First-principles data

With HSE06 on r2SCAN+rVV10 geometries, we obtain for a free-standing (100) film of 6 cation layers cut from non-polar orthorhombic (Pbcn) ZrO2 (indexed on a 5.0 × 5.6 × 5.2 Å cell, bare) (remark: not checked against measurements; the Pbcn crystal isn't quite a minimum; it may have no barrier to the lower form; only metastable; the k-mesh can miss a band edge) a mean electron affinity χ of the two faces, referenced to the bulk conduction band minimum of 2.41 eV.